Simulation summary

compound & space group & theory & density [g/cm³] & energy above competing phases [meV/atom] & cohesive energy [eV/atom] & states at Fermi level [per eV per atom] \\
\hline
trigonal CoNiAlSi₂ & P3m1 & r²SCAN & 5.47 & 24 & 4.95 & 0.26 \\